Q: What does DFT-r2SCAN give for Rb2Na3ReO6 in C2/m?
A: The effective mass of holes at an angle of 5° to [10−1] is 5.2 mₑ, the effective mass of holes at an angle of 2° to [101] is 12 mₑ and the m*_h,b is 32 mₑ.

Q: What does r2SCAN+rVV10 give for SrCaCo intermetallic in #12?
A: The bulk modulus K is 19 GPa.

Task: estimate the r2SCAN+rVV10 shifted to the HSE06 gap result for C17H13CuN3O6 in #5.
Answer: n(589 nm) at 34° from c 1.64, principal refractive index at 589 nm (46° from a) 1.85 and refractive index along the b axis at 589 nm 1.92

Q: What does DFT-r2SCAN give for La2Ni3AuSb4 (lanthanum nickel gold antimonide) in #115?
A: The free-carrier plasma energy without interband screening is 3.27 eV, the lowest principal unscreened plasma frequency is 2.91 eV, the first (lowest) plasmon energy is 14.39 eV, the solar-weighted absorptance of an optically thick sample is 46 %, the luminous transmittance of a 10 nm thick film is 28 % and the width of the hyperbolic frequency range is 0.00 eV.

Task: estimate the DFT-r2SCAN result for CrV3Se6 (chromium vanadium selenide) in #2.
Answer: C45 2.8 GPa, C46 -5.2 GPa and C56 0.3 GPa

Q: What does DFT-r2SCAN give for VW4Mo4 intermetallic in #69 (remark: metallic, and in good metals electrons carry most of the heat)?
A: The Pugh's ductility index (B/G) is 2.10, the longitudinal sound velocity is 5.80 km s⁻¹, the shear sound velocity is 3.13 km s⁻¹, the v_m is 3.49 km s⁻¹, the Debye temperature T_D is 417 K and the minimal lattice thermal conductivity (k_min) is 1.1 W/mK.

Task: estimate the r2SCAN+rVV10 result for La4Se7S in P1.
Answer: m_e* along c 0.60 mₑ and electron effective mass perpendicular to that direction 0.36 mₑ

Q: What does r2SCAN+rVV10 give for Sr2InBi2 in Cmc21?
A: The mean imaginary part of the interband dielectric function from 800 to 2500 nm is 5.8.

Q: What does DFT-r2SCAN give for V6Cr3Mn intermetallic in #11?
A: The average Bader charge of V is 0.37 e, the average Bader charge of Cr is -0.47 e and the average Bader charge of Mn is -0.80 e.

Task: estimate the DFT-HSE06 result for LiBaLaTe3 (lithium barium lanthanum telluride) in #63.
Answer: calculated electronic band gap 1.74 eV

Q: What does DFT-r2SCAN give for Zr5Ru19P12 (zirconium ruthenium phosphide) in #189?
A: The ΔE_f is -0.89 eV per atom.

Task: estimate the DFT-r2SCAN result for Sc4TiN5 in I4/mmm.
Answer: scandium 3d occupation number per atom 1.4, mean energy of the filled scandium 3d states measured from the Fermi level -3.78 eV, titanium 3d occupation number per atom 2.3, mean energy of the filled titanium 3d states measured from the Fermi level -3.84 eV, nitrogen 2p occupation number per atom 4.2 and mean energy of the filled nitrogen 2p states measured from the Fermi level -3.93 eV